First-principles data

CaTiO3 (perovskite, 8 f.u. cell, 2 Ba in place of Ca, 2 Hf in place of Ti), one quasi-random cell, stress-free, space group Cc
functional: DD-PBE0 on r2SCAN+rVV10 geometries
remark: not checked against measurements
calculated band gap: 4.36 eV